{"compound": "Pt3Au2", "space_group": "R-3m", "method": "r²SCAN", "magnetic moment [μ_B/atom]": 0.00}
{"compound": "MgZnSn2Sb4", "space_group": "No. 82", "method": "r2SCAN+rVV10", "magnetic moment [μ_B/atom]": 0.00}
{"compound": "ScHfN", "space_group": "P-6m2", "method": "r²SCAN", "magnetic moment [μ_B/atom]": 0.00}
{"compound": "Fe2AlO2(BO3)", "space_group": "Pbam", "method": "r2SCAN+U", "remark": "the magnetic order is undecided", "magnetic moment [μ_B/atom]": 0.44}
{"compound": "La2SnO", "space_group": "No. 129", "method": "r²SCAN", "magnetic moment [μ_B/atom]": 0.00}
{"compound": "CoTi2S4", "space_group": "No. 12", "method": "r²SCAN", "magnetic moment [μ_B/atom]": 0.00}
{"compound": "BiGa2S4", "space_group": "P4/nnc", "method": "r²SCAN", "magnetic moment [μ_B/atom]": 0.00}
{"compound": "ThRu2B2", "space_group": "No. 70", "method": "r²SCAN", "magnetic moment [μ_B/atom]": 0.00}
{"compound": "Ta3NbW", "space_group": "No. 107", "method": "r²SCAN", "magnetic moment [μ_B/atom]": 0.00}
{"compound": "Pr2Pt4Al3", "space_group": "No. 64", "method": "r²SCAN", "remark": "4f moments left out", "magnetic moment [μ_B/atom]": 0.00}
{"compound": "Pb3Ti2O7", "space_group": "No. 36", "method": "r²SCAN", "magnetic moment [μ_B/atom]": 0.00}
{"compound": "alpha-MnMoO4", "method": "r2SCAN+U", "magnetic moment [μ_B/atom]": 0.00}
{"compound": "chalcopyrite BeSnAs2", "method": "r2SCAN+rVV10", "magnetic moment [μ_B/atom]": 0.00}
{"compound": "Cd2GeS4", "space_group": "No. 121", "method": "r²SCAN", "magnetic moment [μ_B/atom]": 0.00}
{"compound": "CsAgO", "space_group": "No. 139", "method": "r²SCAN", "magnetic moment [μ_B/atom]": 0.00}
{"compound": "P4O6", "space_group": "No. 11", "method": "r2SCAN+rVV10", "magnetic moment [μ_B/atom]": 0.00}
{"compound": "RbZn4P3", "space_group": "No. 123", "method": "r2SCAN+rVV10", "magnetic moment [μ_B/atom]": 0.00}
{"compound": "tetragonal PbBi2Nb2O9", "method": "HSE06", "magnetic moment [μ_B/atom]": 0.00}
{"compound": "Ti5MoZn4", "space_group": "No. 123", "method": "r²SCAN", "magnetic moment [μ_B/atom]": 0.00}
{"compound": "SrGa2Se2S2", "space_group": "No. 66", "method": "r2SCAN+rVV10", "magnetic moment [μ_B/atom]": 0.00}
{"compound": "Cu2MgSiTeS3", "space_group": "No. 8", "method": "r²SCAN", "magnetic moment [μ_B/atom]": 0.00}
{"compound": "Zn2GeSiP4", "space_group": "No. 82", "method": "r2SCANh", "magnetic moment [μ_B/atom]": 0.00}
{"compound": "LaCoGe3", "space_group": "No. 107", "method": "r2SCAN+rVV10", "magnetic moment [μ_B/atom]": 0.00}
{"compound": "Y2BC2", "space_group": "I4/mmm", "method": "r²SCAN", "magnetic moment [μ_B/atom]": 0.00}